| crystal | space group | theory | result |
|---|---|---|---|
| PtAuF6 | C2/c | r2SCAN | energy above hull (E_hull) 75 meV per atom; cohesion energy 3.04 eV/atom; D_calc 6.96 g/cc; SOC-corrected formation energy -1.259 eV/atom |
| AgP2HS6 | C2/c | r2SCAN | energy above hull (E_hull) 60 meV per atom; cohesion energy 3.14 eV/atom; D_calc 2.86 g/cc |